First-principles data

Compound  Symmetry  Theory  Remark  Formation energy per atom [eV atom⁻¹]  measured
PbLaBiZrO6  R3  vdW-DF2  -  -2.71  -
HfTaS2Se2  P-3m1  rVV10  -  -1.20  -
ScCoC2  Amm2  DFT (r2SCAN)  -  -0.43  -
Sn4CdTe5  P-6m2  PET-MAD-S 1.6 (machine-learned potential)  -  -0.17  -
Be3ZnS2Te2  P3m1  SevenNet-0 (machine-learned potential)  -  -0.52  -
Fe4Pt3Pd2  C2/m  hybrid DFT (HSE06)  doubtful: it includes the strain energy of another functional's geometry  -0.43  -
CaInAsS  R3m  DFT (PBEsol)  -  -0.95  -
ordered TiTaSe3.5Te0.5  Pm  DFT (LDA)  doubtful: it includes the strain energy of another functional's geometry  -0.92  -
Cs2SnBrCl3I2  Cm  DFT (r2SCAN)  -  -1.54  -
LuNb2Al4  I4/mmm  PET-OMat-S (machine-learned potential)  -  -0.40  -
TaWCr2C4  C2/m  DFT (r2SCAN)  doubtful  -0.15  -
RuSi  P4/nmm  RPA@r2SCAN  -  -0.42  RuSi (phase not stated): formation enthalpy -67 kJ/mol (298 K)